Calculated properties

Task: estimate the r2SCAN result for B6Nb5 (Cmmm).
Answer: g(EF) 0.27 per eV per atom

Task: estimate the r2SCAN result for Sr3Rh2Ge7 (Cmmm).
Answer: g(EF) 0.46 per eV per atom

Q: What does r²SCAN+rVV10 give for Na2PuZrTe4 (P2/m)?
A: The g(EF) is 0.45 per eV per atom.

Q: What does r2SCAN give for GePtSc (Pnma)?
A: The g(EF) is 0.37 per eV per atom.

Task: estimate the r²SCAN+rVV10 result for CoSe3Sn (P21/m).
Answer: g(EF) 0.32 per eV per atom

Q: What does r2SCAN give for AuHfN (R-3m)?
A: The g(EF) is 0.011 per eV per atom.

Task: estimate the r2SCAN result for Al3Sr3Zn8 (Immm).
Answer: g(EF) 0.43 per eV per atom

Q: What does r2SCAN give for AuBaMgPd (R3m)?
A: The g(EF) is 0.28 per eV per atom.